First-principles data

According to r2SCAN+rVV10, the reaction O-[C3H9Si]* + ZrCl4 → O-ZrCl3* + [C3H9Si]Cl at a full inhibitor layer of (dimethylamino)trimethylsilane (bound by SiMe3(NMe2) + H* → SiC3H9* + C2H7N; 2.8 per nm²), less one molecule per cell, on amorphous SiO2 with 4.1×10¹⁴ OH/cm² (1.45 nm² cell) (remark: one patch of a glass that a learned potential made; the slab has a lower form) has a transition-state Si–Cl distance (reacting atoms) of 2.70 Å, a transition-state Zr–O distance (reacting atoms) of 2.17 Å, a transition-state Si–O distance (reacting atoms) of 2.20 Å and a transition-state Zr–Cl distance (reacting atoms) of 2.47 Å.